Computed values

When rutile TiO2 ((101) film strained 50% of the way to the lattice of SnO2, space group P1, the ideal rutile cell's axes) is calculated with r2SCAN+rVV10 (remark: not checked against measurements; its symmetry isn't settled; undoped rutile TiO2 comes out much too soft), the mean polar displacement of Ti along a is 0.001 Å, the mean polar displacement of Ti along b is 0.000 Å, the mean polar displacement of Ti along c is 0.001 Å and the ionic polarization from formal charges is 0.3 μC/cm². When SrTiO₃ (perovskite, 8 f.u. cell, 6 Sn in place of Ti) (one SQS supercell relaxed to zero stress, P21 symmetry, pseudocubic a ≤ b ≤ c) is calculated with r2SCAN+rVV10 (remark: not checked against measurements; omits the quantum motion that keeps real SrTiO3 non-polar; includes local shifts around the defects), the mean polar displacement of Ti along a is 0.106 Å, the mean polar displacement of Ti along b is 0.000 Å, the mean polar displacement of Ti along c is 0.000 Å and the ionic polarization from formal charges is 4.6 μC/cm². We ran r2SCAN+rVV10 on rutile TiO2 with 1 Mg for Ti and 1 O vacancy in 8 formula units (lowest arrangement found, (001) film at 0% biaxial strain, space group Cm, the ideal rutile cell's axes a ≤ b) (remark: not checked against measurements; undoped rutile TiO2 comes out much too soft; includes local shifts around the defects) and found that its mean polar displacement of Ti along a is 0.000 Å, its mean polar displacement of Ti along b is 0.000 Å, its mean polar displacement of Ti along c is 0.090 Å and its ionic polarization from formal charges is 14.5 μC/cm². We ran LDA on the 8-formula-unit anatase TiO₂ cell containing 2 Nd_Ti and 1 oxygen vacancy (V_O) (most favorable arrangement found, P1 symmetry, no external stress, a ≤ b in the ideal anatase frame) (remark: not checked against measurements; the anatase cell is probably only metastable; the anatase cell is partly reconstructed; an anion lies between two sites, so this means little; includes local shifts around the defects) and found that its mean polar displacement of Ti along a is 0.002 Å, its mean polar displacement of Ti along b is 0.027 Å, its mean polar displacement of Ti along c is 0.010 Å and its ionic polarization from formal charges is 1.4 μC/cm². When perovskite-type SrTiO₃ in which lanthanum replaces 2 of the strontium atoms and gallium replaces 2 of the titanium atoms in 8 formula units (one quasi-random cell, stress-free, space group Amm2, pseudocubic axes a ≤ b ≤ c) is calculated with LDA (remark: not checked against measurements; functionals disagree on whether it's polar; omits the quantum motion that keeps real SrTiO3 non-polar; includes local shifts around the defects), the mean polar displacement of Ti along a is 0.000 Å, the mean polar displacement of Ti along b is 0.005 Å and the mean polar displacement of Ti along c is 0.005 Å. We ran r2SCAN+rVV10 on a perovskite (SrTiO₃)_4 cell with Bi occupying 1 and Na occupying 1 of the Sr positions (min-energy config. found, stress = 0, SG Pm, axes apc ≤ bpc ≤ cpc) (remark: not checked against measurements; omits the quantum motion that keeps real SrTiO3 non-polar; includes local shifts around the defects) and found that its mean polar displacement of Ti along a is 0.016 Å, its mean polar displacement of Ti along b is 0.000 Å and its mean polar displacement of Ti along c is 0.209 Å. We ran PBEsol on Nd-doped rutile TiO₂ with 2 Nd replacing Ti and 1 O vacancy per 12 formula units (space group P1, lowest-energy configuration sampled, fully relaxed at zero pressure, a ≤ b in the parent rutile frame) (remark: not checked against measurements; the rutile cell is partly reconstructed; the rutile cell can't hold a distortion that may lower it; an anion lies between two sites, so this means little; undoped rutile TiO2 comes out much too soft; includes local shifts around the defects) and found that its mean polar displacement of Ti along a is 0.087 Å, its mean polar displacement of Ti along b is 0.073 Å and its mean polar displacement of Ti along c is 0.014 Å. When TiO₂:Ga,Sb (rutile, 1 Ga_Ti + 1 Sb_Ti in 8 f.u.) (minimum-energy arrangement among those tried, cell and ions relaxed to zero stress, Imm2, a ≤ b along the undistorted rutile axes) is calculated with r2SCAN+rVV10 (remark: not checked against measurements; undoped rutile TiO2 comes out much too soft; includes local shifts around the defects), the mean polar displacement of Ti along a is 0.000 Å, the mean polar displacement of Ti along b is 0.000 Å and the mean polar displacement of Ti along c is 0.044 Å. We ran LDA on perovskite SrTiO3 with 4 Ba for Sr in 8 formula units (one quasi-random cell, (001) film at -2% biaxial strain, space group P42mc, pseudocubic axes a ≤ b) (remark: not checked against measurements; for one orientation of the dopants; omits the quantum motion that keeps real SrTiO3 non-polar; includes local shifts around the defects) and found that its mean polar displacement of Ti along a is 0.000 Å, its mean polar displacement of Ti along b is 0.000 Å and its mean polar displacement of Ti along c is 0.156 Å. When a perovskite (SrTiO₃)_8 cell with La occupying 1 and Li occupying 1 of the Sr positions (lowest arrangement found, stress-free, space group Amm2, pseudocubic axes a ≤ b ≤ c) is calculated with r2SCAN+rVV10 (remark: not checked against measurements; omits the quantum motion that keeps real SrTiO3 non-polar; includes local shifts around the defects), the mean polar displacement of Ti along a is 0.000 Å, the mean polar displacement of Ti along b is 0.094 Å and the mean polar displacement of Ti along c is 0.094 Å. When TiO₂:Y,W (rutile, 2 Y_Ti + 1 W_Ti in 8 f.u.) (minimum-energy arrangement among those tried, cell and ions relaxed to zero stress, Imm2, a ≤ b along the undistorted rutile axes) is calculated with LDA (remark: not checked against measurements; undoped rutile TiO2 comes out much too soft; includes local shifts around the defects), the mean polar displacement of Ti along a is 0.032 Å, the mean polar displacement of Ti along b is 0.032 Å and the mean polar displacement of Ti along c is 0.000 Å. When a perovskite (SrTiO₃)_4 cell with Bi occupying 1 and Li occupying 1 of the Sr positions (min-energy config. found, stress = 0, SG Pm, axes apc ≤ bpc ≤ cpc) is calculated with LDA (remark: not checked against measurements; omits the quantum motion that keeps real SrTiO3 non-polar; includes local shifts around the defects), the mean polar displacement of Ti along a is 0.000 Å, the mean polar displacement of Ti along b is 0.085 Å and the mean polar displacement of Ti along c is 0.162 Å. We ran PBEsol on SrTiO₃ (perovskite, 4 f.u. cell, 1 Zr in place of Ti) (epitaxial (111) film, misfit strain 0%, P1 symmetry, a ≤ b ≤ c in pseudocubic notation) (remark: not checked against measurements; for one orientation of the dopants; omits the quantum motion that keeps real SrTiO3 non-polar; includes local shifts around the defects) and found that its mean polar displacement of Ti along a is 0.056 Å, its mean polar displacement of Ti along b is 0.054 Å and its mean polar displacement of Ti along c is 0.091 Å. We ran r2SCAN+rVV10 on perovskite-type SrTiO₃ in which yttrium replaces 4 of the strontium atoms and aluminum replaces 4 of the titanium atoms in 8 formula units (one SQS supercell relaxed to zero stress, P1 symmetry, pseudocubic a ≤ b ≤ c) (remark: not checked against measurements; omits the quantum motion that keeps real SrTiO3 non-polar; includes local shifts around the defects) and found that its mean polar displacement of Ti along a is 0.005 Å, its mean polar displacement of Ti along b is 0.009 Å and its mean polar displacement of Ti along c is 0.017 Å. When perovskite SrTiO3 with 1 Hf for Ti in 8 formula units (stress-free, space group R3, pseudocubic axes a ≤ b ≤ c) is calculated with LDA (remark: not checked against measurements; omits the quantum motion that keeps real SrTiO3 non-polar; includes local shifts around the defects), the mean polar displacement of Ti along a is 0.050 Å, the mean polar displacement of Ti along b is 0.050 Å and the mean polar displacement of Ti along c is 0.050 Å. When scandium-doped TiO₂ in the rutile phase (3 Sc replacing Ti, 1 Sc interstitial, 16-f.u. cell) (space group P1, lowest-energy configuration sampled, fully relaxed at zero pressure, a ≤ b in the parent rutile frame) is calculated with PBEsol (remark: not checked against measurements; the rutile cell can't hold a distortion that may lower it; undoped rutile TiO2 comes out much too soft; includes local shifts around the defects), the mean polar displacement of Ti along a is 0.012 Å, the mean polar displacement of Ti along b is 0.008 Å, the mean polar displacement of Ti along c is 0.025 Å and the ionic polarization from formal charges is 3.4 μC/cm². When SrTiO₃ (perovskite, 4 f.u. cell, 1 Hf in place of Ti) (epitaxial (111) film, misfit strain -2%, P1 symmetry, a ≤ b ≤ c in pseudocubic notation) is calculated with r2SCAN+rVV10 (remark: not checked against measurements; for one orientation of the dopants; omits the quantum motion that keeps real SrTiO3 non-polar; includes local shifts around the defects), the mean polar displacement of Ti along a is 0.010 Å, the mean polar displacement of Ti along b is 0.003 Å and the mean polar displacement of Ti along c is 0.055 Å. When TiO₂:Al,Ta (rutile, 1 Al_Ti + 1 Ta_Ti in 8 f.u.) (lowest-energy arrangement identified, zero stress, space group Cm (No. 8), axes of the ideal rutile cell with a ≤ b) is calculated with r2SCAN+rVV10 (remark: not checked against measurements; undoped rutile TiO2 comes out much too soft; includes local shifts around the defects), the mean polar displacement of Ti along a is 0.020 Å, the mean polar displacement of Ti along b is 0.020 Å and the mean polar displacement of Ti along c is 0.033 Å. When perovskite CaTiO3 with 2 Al for Ti and 1 O vacancy in 8 formula units (lowest arrangement found, stress-free, space group P1, pseudocubic axes a ≤ b ≤ c) is calculated with PBEsol (remark: not checked against measurements; includes local shifts around the defects), the mean polar displacement of Ti along a is 0.020 Å, the mean polar displacement of Ti along b is 0.007 Å and the mean polar displacement of Ti along c is 0.024 Å. We ran PBEsol on SrTiO₃ (perovskite, 8 f.u. cell, 4 Ca in place of Sr) (one SQS supercell at zero stress, Pmm2 symmetry, apc ≤ bpc ≤ cpc) (remark: not checked against measurements; the perovskite cell's tilts and polarity may come from its cation order; omits the quantum motion that keeps real SrTiO3 non-polar; includes local shifts around the defects) and found that its mean polar displacement of Ti along a is 0.000 Å, its mean polar displacement of Ti along b is 0.000 Å and its mean polar displacement of Ti along c is 0.169 Å. We ran PBEsol on an anatase TiO₂ supercell of 8 formula units containing 1 substitutional Mg (Ti site) and 1 interstitial Mg (most favorable arrangement found, P1 symmetry, no external stress, a ≤ b in the ideal anatase frame) (remark: not checked against measurements; includes local shifts around the defects) and found that its mean polar displacement of Ti along a is 0.025 Å, its mean polar displacement of Ti along b is 0.014 Å and its mean polar displacement of Ti along c is 0.011 Å. When an anatase cell of 8 TiO₂ units with 1 Y and 1 Ta occupying Ti positions (most favorable arrangement found, P1 symmetry, no external stress, a ≤ b in the ideal anatase frame) is calculated with PBEsol (remark: not checked against measurements; includes local shifts around the defects), the mean polar displacement of Ti along a is 0.005 Å, the mean polar displacement of Ti along b is 0.019 Å and the mean polar displacement of Ti along c is 0.057 Å. When rutile TiO2 ((100) film strained 25% of the way to the lattice of RhO2, space group Pnn2, the ideal rutile cell's axes) is calculated with PBEsol (remark: not checked against measurements; functionals disagree on whether it's polar; undoped rutile TiO2 comes out much too soft), the mean polar displacement of Ti along a is 0.000 Å, the mean polar displacement of Ti along b is 0.000 Å and the mean polar displacement of Ti along c is 0.061 Å. When anatase TiO2 with 1 Zn for Ti and 2 interstitial H in 8 formula units (lowest arrangement found, stress-free, space group P1, the ideal anatase cell's axes a ≤ b) is calculated with LDA (remark: not checked against measurements; includes local shifts around the defects), the mean polar displacement of Ti along a is 0.024 Å, the mean polar displacement of Ti along b is 0.006 Å, the mean polar displacement of Ti along c is 0.001 Å and the ionic polarization from formal charges is 3.4 μC/cm².